{"formula": "free-standing HfO2 slab (parent phase: tetragonal P42/nmc, orientation: (001), cation layers: 6)", "case": "3.6 × 3.6 × 5.2 Å cell setting, +3% equibiaxial strain, adsorbate-free", "xc": "one-shot HSE06 on r²SCAN+rVV10 orbitals and geometries", "remark": "not checked against measurements; it may have no barrier to the lower form; only metastable; the k-mesh can miss a band edge", "energy from the valence band maximum to the vacuum level (average of both surfaces) [eV]": 8.18, "average electron affinity (EA) of the top and bottom surfaces [eV]": 2.52, "calculated energy gap (counting any surface states) [eV]": 5.66}
{"formula": "a free-standing (201) film of 8 cation layers cut from antipolar orthorhombic (Pbca) ZrO2", "case": "indexed on a 10.1 × 5.3 × 5.1 Å cell, with 6 H2O taken up on each face per 75 Å² cell", "xc": "r²SCAN+rVV10", "remark": "the same calculation in HSE06 missed its lab check; some molecules are loosely bound and turn easily; sensitive to the arrangement of H; the k-mesh can miss a band edge", "E_vac − E_VBM(bulk) averaged over both surfaces [eV]": 7.12}